According to PBEsol, BiSbS3 (Pnma) has a mean atomic volume of 23.9 Å³/atom.